Computed values

- β-Si3N4 [P63/m], N on Si's site, charge -2, spin 1/2, about C1 symmetry, nucleus: N with 2 Si at 1.61 to 1.62 Å, 2.58 Å from the atom with the most spin: PBEsol on HSE06 geometries a_iso(¹⁴N) 6.27 MHz, dipolar hyperfine coupling T of ¹⁴N (A∥ = A_iso + 2T) 1.85 MHz, ¹⁴N quadrupole coupling constant e²qQ/h 0.81 MHz, atomic spin population (Voronoi partitioning) 0.036 electrons